Calculated properties

## Si (elemental silicon), defect pair of chromium at an interstitial site and substitutional zinc (Cr_i–Zn_Si), q = -1, S = 5/2, approximately C_3v symmetry
DD-PBE0 on HSE06 geometries results
net spin on all the Cr atoms: 3.60 electrons
net spin on all the Si atoms: 1.34 electrons
net spin on all the Zn atoms: 0.06 electrons